First-principles data

Sr3MgTe4 in P4/mmm was studied in r²SCAN+rVV10, where its bulk elastic modulus equals 38 GPa.
Within DFT (r2SCAN), Fe11Ir5 in P4/mmm is found to have an average volume per atom of 13.0 Å3/atom.
Cu2CdSn3S8 in P4_332, #212 was studied in r²SCAN+rVV10, where its bulk elastic modulus equals 81 GPa.
Within r²SCAN, against HSE06's band edges, a bismuth-site vacancy in YBiO3 in R3c, #161 is found to have a donor energy level below the bottom of the conduction band of 3.10 eV and an acceptor CTL w.r.t. VBM of 1.20 eV.
Lu2Zr2O7 in C2/m was studied in DFT (r2SCAN), where its electron polaron level below the CBM equals 1.33 eV, its self-trapping energy of the electron polaron equals 0.16 eV and its depth of the small electron polaron state localised on zirconium equals 1.33 eV.
Zn2SnGeAs4 in I-4 was studied in r²SCAN+rVV10, where its heat of formation equals -0.23 eV/atom.
Y7Zr8TiN16 in P-1, #2 was studied in DFT (r2SCAN), where its magnetization M equals 0.02 μ_B/atom.
the Zr4PtAl(332) surface in I422, #97 was studied in DFT (r2SCAN), where its surface formation energy equals 1.80 J m-2.
Within DFT (r2SCAN), MoRu2 in C2/m, #12 is found to have a D_calc of 11.62 g/cm³, an energy relative to competing phases of 53 meV/atom, a cohesive energy of 6.07 eV/atom and a density of states at the Fermi energy of 0.75 per eV per atom.
Within r²SCAN+U, Co8AlO4(PO4)3F4 in P1 is found to have a modulus of rigidity (G) of 51 GPa and a Young's modulus (Y) of 136 GPa.
Within r²SCAN+rVV10, the Sc2C(01-13) surface in P-3m1, #164 is found to have a workfunction of 3.21 eV.
Cu2HgIn2S5 in Cm, #8 was studied in DFT (r2SCAN), where its average volume per atom equals 22.1 Å3/atom.
BeO in F-43m, #216 was studied in r²SCAN's harmonic phonons, and in part a learned potential's expansion of a structure that it relaxed and DFT didn't, where its band gap shift due to zero-point motion, with phonons from r2SCAN equals -730 meV, its zero-point plus thermal band-gap renormalisation at 300 K (r²SCAN phonons) equals -761 meV and its rate of band-gap change with temperature around 300 K, using r2SCAN lattice dynamics equals -0.291 meV/K.
Within DFT (r2SCAN), Sr2NiIrO6 in I4/m, #87 is found to have a D_calc of 7.19 g/cm³, an energy relative to competing phases of -32 meV/atom and a cohesive energy of 5.17 eV/atom.
Na12Co4NbO4(CO3)4(PO4)3 in P1 was studied in r²SCAN+U, where its D_calc equals 3.21 g/cm³ and its energy relative to competing phases equals 18 meV/atom.
Within r²SCAN+rVV10, TlNiS in P21/c is found to have a magnetization M of 0.00 μ_B/atom.
HfZr2N4 in Cmcm, #63 was studied in r²SCAN, intrinsic part, bands filled at 300 K, where its r2SCAN SHC equals 3 ħ/e S/cm and its σ_SH (r2SCAN, spin ∥ spin current) equals 0 ħ/e S/cm.
Within hybrid DFT (HSE06), LiScS2 in R-3m, #166 is found to have an average volume per atom of 17.8 Å3/atom.
Within DFT (r2SCAN), YNiSi in Pnma, #62 is found to have an energy cost of the most favourable interchange of two atoms of different species of 1.53 eV.
RhCu4 in I4/m, #87 was studied in DFT (r2SCAN), where its average volume per atom equals 12.0 Å3/atom.
Within r²SCAN+rVV10, the Sb2Si3O9(0001) surface in P6_3/m, #176 is found to have an E_vac − E_VBM of 5.54 eV.
Within DFT (r2SCAN), Ti4SnO10 in P-1, #2 is found to have a modulus of rigidity (G) of 103 GPa and a Young's modulus (Y) of 264 GPa.
X1-La2SiO5 was studied in r²SCAN+rVV10, where its modulus of rigidity (G) equals 47 GPa and its Young's modulus (Y) equals 123 GPa.
Within DFT (r2SCAN), P at infinite dilution in Ta2V3C4 in C2/m, #12 is found to have a solution energy of P on the C site of 0.77 eV, a solution energy of P on the C site at saturation of 2.37 eV and a change in supercell volume on replacing one carbon atom with phosphorus of 9.5 Å^3.
Within DFT (r2SCAN), the Nb6RuZn(201) surface in Pm-3, #200 is found to have a workfunction of 4.12 eV.
Within a hydrogen-like model (on r²SCAN+rVV10's band mass), magnesium in an interstitial position in Ag2HgGeTeSe3 in Cm, #8 (remark: a hydrogen-like estimate) is found to have a donor energy level below the bottom of the conduction band of 0.01 eV and a deepest defect level measured from the nearest band edge of 0.02 eV.
TlNdTe4 in P4/nbm, #125 was studied in hybrid DFT (HSE06) (remark: 4f levels left out), where its computed direct gap E_g^dir equals 1.61 eV and its computed E_g^SOC equals 0.51 eV.
KFePO4 in P21/c was studied in r²SCAN+U, where its computed direct gap E_g^dir equals 3.07 eV.
Within DFT (r2SCAN), YSc7B16 in P6/mmm, #191 is found to have a magnetization M of 0.00 μ_B/atom.
Within a fit to the RPA's screening (on r²SCAN's bands), Ag2HgGeSe4 in I-4, #82 is found to have a range-separation parameter of 1.18 Å⁻¹.
Within r²SCAN+rVV10, Sn3SbSe6 in P2_1/m, #11 is found to have a modulus of rigidity (G) of 13 GPa and a Young's modulus (Y) of 34 GPa.
As measured, the (100) surface of Al (Fm-3m) has a work function of 4.2 eV (fcc, single crystal, (100) face). Within DFT (r2SCAN), the alpha-Al(100) surface is found to have a workfunction of 4.33 eV.